Simulation summary

When Ti$_{3}$MoPt(0 0 1) surface in Cmcm, No. 63 (4.4 Å thick layer) is calculated with r2SCAN+SOC, the DOS near E$_{F}$ (about ±0.2 eV) is 0.973 states/eV per atom.

When the (100) surface of Ag2Sn in I4/mmm (5.5 Å film) is calculated with PBEsol, the DOS near E$_{F}$ (about ±0.2 eV) is 0.308 states/eV per atom.

When a (110) film of CuAl5 (about 9 Å thick ({111} on the underlying cubic axes), with Ga for the outermost Al) is calculated with LDA, the DOS near E$_{F}$ (about ±0.2 eV) is 0.383 states/eV per atom.

We ran r²SCAN on SrTaIr$_{2}$Al(1 0 0) surface in I-4m2, No. 119 (6.3 Å thick layer) and found that its DOS near E$_{F}$ (about ±0.2 eV) is 0.593 states/eV per atom.

We ran WC on YScPd$_{2}$Ga$_{2}$ in P-3m1, No. 164 and found that its DOS near E$_{F}$ (about ±0.2 eV) is 0.590 states/eV per atom.

When La$_{2}$Zn$_{6}$Ge$_{3}$(10-10) surface in P-62m, No. 189 (13.2 Å thick layer) is calculated with PBEsol, the DOS near E$_{F}$ (about ±0.2 eV) is 0.368 states/eV per atom.

When LuAu$_{4}$(1 0 1) surface in I4/m, No. 87 (10.5 Å thick layer) is calculated with PBEsol, the DOS near E$_{F}$ (about ±0.2 eV) is 0.381 states/eV per atom.

When Nb5S4 in I4/m is calculated with r2SCAN+SOC, the DOS near E$_{F}$ (about ±0.2 eV) is 0.502 states/eV per atom.

We ran r2SCAN+rVV10 on VCr$_{8}$(1 0 0) surface in I4/mmm, No. 139 (12.7 Å thick layer) (remark: doubtful: a missing or small moment may come from starting with too little spin, or none) and found that its DOS near E$_{F}$ (about ±0.2 eV) is 0.901 states/eV per atom.

When InSn$_{3}$Bi(0 1 0) surface in P2$_{1}$/m, No. 11 (8.0 Å thick layer) is calculated with HSE06 (remark: doubtful: the cells may differ in a second way, such as a distortion that only some of them made, so their differences needn't come from the stated change), the DOS near E$_{F}$ (about ±0.2 eV) is 0.304 states/eV per atom.

We ran HSE06 on a (010) film of Y3Au2Zn3 (about 10 Å thick (on the ordered crystal's own axes), with Gd for the outermost Y) and found that its DOS near E$_{F}$ (about ±0.2 eV) is 0.542 states/eV per atom, its near-E$_{F}$ spin polarization is 7.23 % and its largest local magnetic moment (spin contribution) is 7.311 μ_B.

We ran PBEsol on BaPdNiGa(11-20) surface in R3m, No. 160 (8.6 Å thick layer) and found that its DOS near E$_{F}$ (about ±0.2 eV) is 0.562 states/eV per atom.